Computed values

| Crystal | Space group | System | Functional | Energy gap of the paramagnetic state in the DFT+DMFT calculation of optical properties [eV] | DMFT reflectance at 633 nm [%] | α_DMFT(λ = 633 nm) [per μm] | Optical absorption edge of the insulator at α = 5 μm⁻¹ from dynamical mean-field theory [eV] | DMFT solar absorptance of an insulating film 200 nm thick [%] |
|---|---|---|---|---|---|---|---|---|
| V₄Ta₂O₉ | P3̄c1, trigonal | double counting: following, bands: r2scan, kelvin: 600, wavelength: 633 | r2SCAN+DMFT at 600 K with no U on the anions | 1.9 | 19 | 2.7 | 2.2 | 32 |